First-principles data

rutile TiO2 (space group P42/mnm), substitutional rhodium on the titanium site, total magnetization (μB): 3 for q = +2, 2 for q = +1
functional: DD-r²SCAN + one-dimensional multiphonon theory with HSE06 coupling
remark: depends on the cell's size; the host also self-traps holes; from an extrapolated curve; other routes probably dominate; such values missed their lab check badly, and real capture can be far faster
direct multiphonon capture cross-section at 300 K (hole capture at charge +1): 3.2e-17 cm²

monoclinic Ga2O3, pair made of a gallium vacancy and substitutional magnesium on the gallium site, on the 4-fold O-coordinated Ga site (mean Ga–O 1.84 Å) and the 6-fold O-coordinated Ga site (mean Ga–O 2.00 Å), magnetic moment 1 μB in the +1 charge state and 2 μB in the 0 state, metastable configuration for charges +1 and 0
functional: r²SCAN + one-dimensional multiphonon theory with HSE06 coupling
remark: the same atoms are lower as another defect; may be a broken-symmetry spin state; one charge is never the lowest (negative U); the pair isn't bound at some charges; the carrier changes its orbital on the way; other routes probably dominate; such values missed their lab check badly, and real capture can be far faster
direct multiphonon capture cross-section at 300 K (electron capture at charge +1): 1.5e-22 cm²

Si, substitutional cadmium atom, total magnetization (μB): 1 for q = -1, 0 for q = -2
functional: HSE06 + one-dimensional multiphonon theory
remark: the carrier changes its orbital on the way; such values missed their lab check badly, and real capture can be far faster
direct multiphonon capture cross-section at 300 K (electron capture at charge -1): 2.2e-18 cm²
direct multiphonon capture cross-section at 150 K (electron capture at charge -1): 3.3e-19 cm²
direct multiphonon capture cross-section at 450 K (electron capture at charge -1): 5e-18 cm²
direct multiphonon capture coefficient at 300 K (electron capture at charge -1): 4.6e-11 cm³/s
activation energy of the capture cross-section near 300 K (electron capture at charge -1): 0.06 eV

β-Si3N4 (space group P63/m), pair made of a nitrogen vacancy and substitutional carbon on the nitrogen site, N sites: CN = 3 to Si, d_avg = 1.73 Å, and CN = 3 to Si, d_avg = 1.74 Å, M = 0 μB (q = +2), 1 μB (q = +1), metastable at q = +1
functional: HISS + one-dimensional multiphonon theory with HSE06 coupling
remark: one charge is never the lowest (negative U); from an extrapolated curve; other routes probably dominate; depends on where the coupling is taken; such values missed their lab check badly, and real capture can be far faster
direct multiphonon capture cross-section at 300 K (electron capture at charge +2): 6.4e-22 cm²